- Cs2P2SO5 (Imm2, No. 44), (001)-plane biaxial strain: -2%: PET-OMat-S (machine-learned potential) strain-induced change in total energy 1.797 meV atom⁻¹, mean in-plane stress (negative in compression) -0.566 GPa